## C solute at the Σ9(221)[1-10] STGB in fcc Ir, one segregated atom for every 0.89 nm² of boundary
GGA-PBEsol results
remark: the same calculation in r2SCAN missed its lab check
segregation energy from an interstitial site in bulk Ir (negative if bound) (most stable site): -1.71 eV

## gaseous Co(CO)2(NO)(NCMe), name: (acetonitrile)dicarbonyl(nitrosyl)cobalt
B2GP-PLYP-D3(BJ)//ωB97X-D3(BJ) results
remark: not checked against measurements; the ion is at best metastable
adiabatic electron affinity: -0.44 eV
anion vertical detachment energy: 0.31 eV

## the gas-phase dissociative ionization e⁻ + AlH(SH) → AlH + SH⁺ + 2 e⁻
B2GP-PLYP-D3(BJ)//ωB97X-D3(BJ) results
remark: not checked against measurements
thermochemical threshold energy at 0 K: 12.93 eV

## amorphous SiO2 with 4.1×10¹⁴ OH/cm², reaction O-H* + HfCp(NMe2)3 → O-Hf(C5H5)(NMe2)2* + HNMe2 (HfCp(NMe2)3 = (cyclopentadienyl)tris(dimethylamido)hafnium) at a full inhibitor layer of 1,2,4-triazole (bound by triazole + OH* → C2H2N3* + H2O; 3.4 per nm²), surface cell area 1.45 nm², p = 10 Pa
transition-state theory on rev-vdW-DF2//r²SCAN+rVV10 results
remark: not checked against measurements; from a constrained structure, not a true saddle; one patch of a glass that a learned potential made; the slab has a lower form; with estimated vibrations
log10 of the rate constant of the reaction from the adsorbed state in s⁻¹ (250 °C): -6.8